According to evGW0 from r²SCAN, tetragonal La1 O1 P1 Zn1 (space group P4/nmm) has a minimum direct band gap (evGW0) of 1.85 eV. Measurements on it find a band gap of 1.5 eV (approximate).
At the evGW0 from r²SCAN level, GaAlAsP (space group R3m) shows a minimum direct band gap (evGW0) of 2.45 eV.